## LuPdZnAl (F-43m, cubic)
MACE-MPA-0 (machine-learned potential) results
compression modulus: 103 GPa